[HSE06 on r2SCAN geometries] Zn2SnO4 (P4122) with Cl on 3.12% of the O sites (1.5×10²¹ cm⁻³), periodic array of neutral dopants, site beside 3 Zn and 1 Sn, at the undoped r2SCAN lattice, site symmetry 1, no spin-orbit coupling (remark: this method missed its lab check): shift of the absorption onset to higher energy on filling the rigid bands of the undoped host with as many electrons = 1.384 eV, rigid-band electron optical effective mass of the undoped host at equal carrier density = 0.454 mₑ, bare plasma energy for the same number of electrons in the rigid bands of the undoped host = 2.17 eV
[r2SCAN] rhombohedral (R3m) InGaZnO4 in which 4% of the Zn is replaced by Sn ([Sn] = 4.9×10²⁰ cm⁻³), crystal with Ga and Zn in separate layers, periodic array of neutral dopants, at the undoped r2SCAN lattice, no spin-orbit coupling (remark: the same calculation in HSE06 missed its lab check): shift of the absorption onset to higher energy on filling the rigid bands of the undoped host with as many electrons = 1.141 eV, rigid-band electron optical effective mass of the undoped host at equal carrier density = 0.415 mₑ, bare plasma energy for the same number of electrons in the rigid bands of the undoped host = 1.81 eV
[r2SCAN] Al-substituted CdTe (F-43m, 6.25% Al occupancy on the Cd site, 9.0×10²⁰ cm⁻³), periodic array of neutral dopants, at the undoped r2SCAN+rVV10 lattice, no spin-orbit coupling (remark: the same calculation in HSE06 missed its lab check): shift of the absorption onset to higher energy on filling the rigid bands of the undoped host with as many electrons = 1.275 eV, rigid-band electron optical effective mass of the undoped host at equal carrier density = 0.368 mₑ, bare plasma energy for the same number of electrons in the rigid bands of the undoped host = 1.84 eV
[HSE06 on r2SCAN geometries] GaAlAs2:Be (P-4m2, [Be] = 6.8×10²⁰ cm⁻³, 6.25% of Ga sites), ordered alloy, periodic array of neutral dopants, at the undoped r2SCAN lattice, no spin-orbit coupling (remark: this method missed its lab check): increase in the optical gap ΔEg,opt = 0.256 eV, optical m* for p-type carriers = 0.470 mₑ, bare plasma energy = 1.42 eV
[LAK on r2SCAN geometries] Ge-substituted GaSb (F-43m, 1.56% Ge occupancy on the Sb site, 2.7×10²⁰ cm⁻³), periodic array of neutral dopants, at the undoped r2SCAN+rVV10 lattice, no spin-orbit coupling (remark: the same calculation in HSE06 missed its lab check): increase in the optical gap ΔEg,opt = 0.296 eV, optical m* for p-type carriers = 0.312 mₑ, bare plasma energy = 1.10 eV
[r2SCAN] Te-substituted GaSb (F-43m, Sb-site dopant fraction 6.25%, dopant concentration 1.1×10²¹ cm⁻³), periodic array of neutral dopants, at the undoped r2SCAN+rVV10 lattice, no spin-orbit coupling (remark: the same calculation in HSE06 missed its lab check; the sampled k-points may miss some valleys): optical band gap widening (undoped host, same electron concentration, jellium background) = 0.699 eV, optical effective mass m*_opt of the dopant-free host with as many extra electrons and a uniform neutralizing background = 0.204 mₑ, unscreened ωp of the jellium-compensated pristine host at equal electron concentration = 2.73 eV
[r2SCAN] wurtzite CdS (P63mc) with Br on 1.39% of the S sites (2.8×10²⁰ cm⁻³), periodic array of neutral dopants, at the undoped r2SCAN+rVV10 lattice, no spin-orbit coupling (remark: the same calculation in HSE06 missed its lab check): shift of the absorption onset to higher energy on filling the rigid bands of the undoped host with as many electrons = 0.768 eV, rigid-band electron optical effective mass of the undoped host at equal carrier density = 0.305 mₑ, bare plasma energy for the same number of electrons in the rigid bands of the undoped host = 1.12 eV
[TASK on r2SCAN+rVV10 geometries] γ-InSe (R3m) with 2 % of the In atoms substituted by Cd, i.e. 3.4×10²⁰ Cd per cm³, bulk layered crystal, periodic array of neutral dopants, site beside 3 Se and 1 In (in its layer's upper half, along z), at the undoped r2SCAN+rVV10 lattice, site symmetry 3m, no spin-orbit coupling (remark: the same calculation in HSE06 missed its lab check; another form is close in energy, and other methods may prefer it): increase in the optical gap ΔEg,opt = 0.435 eV, optical m* for p-type carriers = 0.538 mₑ, bare plasma energy = 0.933 eV
[r2SCAN] Pmc21 MgZnO2 doped with 1.3×10^21 cm^-3 Ga on Mg sites (6.25% substitution), ordered alloy, periodic array of neutral dopants, at the undoped r2SCAN lattice, no spin-orbit coupling (remark: the same calculation in HSE06 missed its lab check): shift of the absorption onset to higher energy on filling the rigid bands of the undoped host with as many electrons = 1.109 eV, rigid-band electron optical effective mass of the undoped host at equal carrier density = 0.506 mₑ, bare plasma energy for the same number of electrons in the rigid bands of the undoped host = 1.90 eV
[TASK on r2SCAN geometries] GaN (P63mc) with Hf on 6.25% of the Ga sites (2.7×10²¹ cm⁻³), periodic array of neutral dopants, at the undoped r2SCAN lattice, no spin-orbit coupling (remark: the same calculation in HSE06 missed its lab check): shift of the absorption onset to higher energy on filling the rigid bands of the undoped host with as many electrons = 2.227 eV, rigid-band electron optical effective mass of the undoped host at equal carrier density = 0.603 mₑ, bare plasma energy for the same number of electrons in the rigid bands of the undoped host = 2.51 eV
[r2SCAN] Br_S-doped cubic ZnS (F-43m) at 3.12% S-site occupancy (8.0×10^20 cm^-3), periodic array of neutral dopants, at the undoped r2SCAN lattice, no spin-orbit coupling (remark: the same calculation in HSE06 missed its lab check): shift of the absorption onset to higher energy on filling the rigid bands of the undoped host with as many electrons = 1.116 eV, rigid-band electron optical effective mass of the undoped host at equal carrier density = 0.455 mₑ, bare plasma energy for the same number of electrons in the rigid bands of the undoped host = 1.56 eV
[TASK on r2SCAN geometries] GaSb (F-43m) with S on 1.56% of the Sb sites (2.7×10²⁰ cm⁻³), periodic array of neutral dopants, at the undoped r2SCAN+rVV10 lattice, no spin-orbit coupling (remark: the same calculation in HSE06 missed its lab check): shift of the absorption onset to higher energy on filling the rigid bands of the undoped host with as many electrons = 0.464 eV, rigid-band electron optical effective mass of the undoped host at equal carrier density = 0.160 mₑ, bare plasma energy for the same number of electrons in the rigid bands of the undoped host = 1.54 eV